* GaLuPd (P-62m): r2SCAN meta-GGA shear modulus 30 GPa, Young's modulus 81 GPa